Simulation summary

WTa5Te2 (space group P4mm, no. 99) | r²SCAN+rVV10 | net moment: 0.0 μB per atom
BiAgCa2S4 (space group Fmmm, no. 69) | r2SCAN | density: 4.77 g/cm³ | energy above competing phases: 7 meV/atom | cohesive energy: 4.03 eV/atom